Computed values

monoclinic Ti3TaCN (Cm) by r2SCAN meta-GGA => mean distance from the Ti site to its 3 nearest neighbours 2.095 Å